First-principles data

## ZnCuO₂ (space group Ima2, No. 46)
LDA results
D(E) averaged from about 0.4 eV below to about 0.4 eV above E_F: 0.726 states/eV per atom
spin polarization near E_F: -6.90 %
max. atomic spin moment m_s: 0.131 μ_B

## CrFeCo6Si8 (space group R3)
PBEsol results
remark: doubtful
D(E) averaged from about 0.4 eV below to about 0.4 eV above E_F: 0.714 states/eV per atom
spin polarization near E_F: -17.83 %

## NiFe₃B₄ (space group Pmn2₁, No. 31), +2.25% biaxial strain in the (100) plane
SCAN results
D(E) averaged from about 0.4 eV below to about 0.4 eV above E_F: 0.556 states/eV per atom
spin polarization near E_F: -30.24 %
max. atomic spin moment m_s: 1.968 μ_B

## ordered Si₃.₅Ge₁.₅C₂ (space group Cm, No. 8), +1.5% uniaxial strain along [001]
PBE+D3 results
D(E) averaged from about 0.4 eV below to about 0.4 eV above E_F: 0.134 states/eV per atom
E_strain: 1.547 meV per atom
σ_uniaxial (tensile > 0): 2.500 GPa

## copper(II) gallate (space group Fd-3m, No. 227), on the lattice of CuRh2O4
LDA results
D(E) averaged from about 0.4 eV below to about 0.4 eV above E_F: 0.509 states/eV per atom
spin polarization near E_F: -56.99 %
max. atomic spin moment m_s: 0.535 μ_B

## V₅B₂Si T2 phase, +1% biaxial strain in the (001) plane
AM05 results
D(E) averaged from about 0.4 eV below to about 0.4 eV above E_F: 0.479 states/eV per atom
E_strain: 3.781 meV per atom
mean biaxial stress (tension positive): 5.308 GPa

## ordered Pd₂Ge₀.₅Si₀.₅ (space group P-6, No. 174), -1.5% biaxial strain in the (0001) plane
PBEsol results
D(E) averaged from about 0.4 eV below to about 0.4 eV above E_F: 0.215 states/eV per atom
E_strain: 2.708 meV per atom
mean biaxial stress (tension positive): -2.028 GPa

## NbZrHf₂O₈ (space group Amm2, No. 38)
vdW-DF-cx results
remark: doubtful
D(E) averaged from about 0.4 eV below to about 0.4 eV above E_F: 0.305 states/eV per atom

## NbWMo2Se8 (space group Pmm2), -1.6% biaxial strain in the (010) plane
PBE+D3(BJ) results
remark: doubtful
D(E) averaged from about 0.4 eV below to about 0.4 eV above E_F: 0.278 states/eV per atom

## Ti6AlSiC4 (space group P-6m2), +1% biaxial strain in the (0001) plane
PBEsol results
remark: doubtful: the average over energy may be far from the value at the Fermi level itself, and can even change the other way
D(E) averaged from about 0.4 eV below to about 0.4 eV above E_F: 0.311 states/eV per atom

## TaNbO4 (space group I41md)
PBEsol results
D(E) averaged from about 0.4 eV below to about 0.4 eV above E_F: 0.440 states/eV per atom

## ordered PdSe₀.₇₅S₁.₂₅ (space group R3, No. 146), -1.6% biaxial strain in the (0001) plane
PBEsol results
D(E) averaged from about 0.4 eV below to about 0.4 eV above E_F: 0.579 states/eV per atom
E_strain: 4.070 meV per atom
mean biaxial stress (tension positive): -2.167 GPa